D019 WIr₃(0001), slab: large / r²SCAN / E_ads of H₂O (r2SCAN) -0.96 eV / E_ads of NH₃ (r2SCAN) -1.49 eV / E_ads(H₂O) − E_ads(NH₃) (r2SCAN) 0.53 eV
low-temperature monoclinic BaBiO3 (P21/c) / HSE06 / calculated E_gap 0.70 eV
iron osmium aluminum germanide Fe₂OsAlGe₂ (I4mm, no. 107) / r²SCAN / B0 147 GPa
Hf2Sn (C2/m), (201) surface / r²SCAN / surface energy γ 1.56 J m-2